Computed values

Compound  System  Functional  Remark  Length of the new Si-N bond in the product [Å]
amorphous Si3N4 with 4.3 NH2 and 4.3 NH per nm²  reaction N-H* + SiMe2Cl2 → N-SiMe2Cl* + HCl (SiMe2Cl2 = dichlorodimethylsilane), 1.16 nm² cell  r²SCAN+rVV10  its edge-sharing tetrahedra may be unusually reactive; one patch of a glass that a learned potential made; other bonds change too; the slab has a lower form  1.68